DFT results

[r2SCAN] La4GeC4 [I-42d]: crystallographic density D_x = 6.16 g/cm³, ΔE vs. competing phases = 39 meV atom⁻¹, DOS at the Fermi level = 0.68 per eV per atom
[HSE06] Hg2CaB6O12 [P-1, no. 2] (remark: without LO-TO splitting): highest Γ-point phonon frequency = 1564 cm^-1
[r2SCAN+rVV10] AlLiCs2P2 [Ibam, no. 72]: formation energy from the elements = -0.79 eV per atom
[HSE06] GaSbSe [P3m1]: theoretical band gap E_g = 0.38 eV